Cs8Mg4SbAs3I4 in P1 | AM05 | electron effective mass m*: 0.23 m_e
GaAlN<sub>2</sub> (11-20) surface in R3m, no. 160, 4.7 Å slab | HSE06 | E<sub>vac</sub> − E<sub>CBM</sub>: 3.42 eV
phi-AgIn2 in I4/mcm, (101) surface, 6.7 Å film | PW91 | workfunction: 4.03 eV
Ge3Br2I4 in P-3m1, neutral I vacancy (site 1 of 2), 36-atom cell | LDA (remark: doubtful: the moment doesn't fit the electron count, so bands are partly filled on this k-mesh) | calculated width of the largest electronic gap close to E<sub>F</sub>: 0.999 eV | calculated energy gap between occupied and unoccupied states: 0.000 eV
nickeline (NiAs) in P63/mmc, (11-20) surface, 7.2 Å film | LDA | workfunction: 5.18 eV
PtPdCd<sub>2</sub> in C2/m, no. 12 | PBE | mean density of states in a window of roughly ±0.4 eV centred on E<sub>F</sub>: 0.464 states/eV per atom
In<sub>3</sub>Ga<sub>2</sub>Te<sub>3</sub>Se<sub>2</sub> in C2/m, no. 12 | r2SCAN | mean density of states in a window of roughly ±0.2 eV centred on E<sub>F</sub>: 0.408 states/eV per atom
Sc<sub>4</sub>InN<sub>5</sub> in R-3m, no. 166 | BLYP | ΔH<sub>f</sub>: -1.68 eV atom⁻¹
Cs2LiAgCl4 in P4mm | PBE+D3(BJ) | atomic volume: 30.3 A^3/atom
SnSiO<sub>4</sub> (010) surface in Cmmm, no. 65, 6.5 Å slab | PBEsol+D3(BJ) (remark: doubtful: it includes the strain energy of another functional's geometry) | γ<sub>surf</sub>: 1.45 J/m^2
SnSi<sub>5</sub>Ge<sub>5</sub>C in Pm, no. 6, indium-for-silicon substitution (site 1 of 5), 1 in every 10 substituted | PBE (remark: doubtful: it includes the strain energy of another functional's geometry) | energy of substitution: -0.83 eV
W2Mo2S5Se3 in Pm | rev-vdW-DF2 | calculated width of the largest electronic gap close to E<sub>F</sub>: 0.741 eV | calculated energy gap between occupied and unoccupied states: 0.741 eV